First-principles data

DFT-PBEsol run on Ca₄AuSnN₂(010) (space group Amm2), 8.7 Å thick film finished: mean density of states in a window of roughly ±0.2 eV centred on EF = 0.498 states/eV per atom
r2SCAN+D3(BJ) run on HfSHBr (space group R3m), sheet, 1 ML finished: energy of cleavage = 0.4 J m-2
DFT-PBEsol run on Ba2SrCa (space group R3m), (11-20) surface, 8.3 Å film finished: work function Φ = 2.5 eV
MEAM (force field) run on Fe2CoNi3 (space group P-3m1), (11-20) surface, 7.4 Å film finished: surface formation energy = 2.1 J m-2
r2SCAN+rVV10 run on MoMnFeAl (space group P4mm), vanadium substitutional on Mn, 1 in every 8 substituted finished: mean density of states in a window of roughly ±0.4 eV centred on EF = 0.529 states/eV per atom
DFT-PBEsol run on MnCoPd₃Ni₃ (space group P4mm), Ti_Mn defect, 1 in every 4 substituted finished: mean density of states in a window of roughly ±0.4 eV centred on EF = 1.163 states/eV per atom, spin polarization P close to the Fermi level = -47.73 %, total spin moment ms of the cell = 27.5 μ_B, maximum spin magnetic moment on a single atom = 3.459 μ_B
r2SCAN+SOC run on Y₂AgCu₄Ga₃ (space group C222), Si_Ga defect (4-fold site), 1 in every 9 substituted finished: mean density of states in a window of roughly ±0.4 eV centred on EF = 0.487 states/eV per atom
DFT-r2SCAN run on Ga₆Al₄AsN₃P₆ (space group C2) finished: mean N–neighbor distance (4 nearest neighbors) = 2.034 Å, mean As–neighbor distance (4 nearest neighbors) = 2.416 Å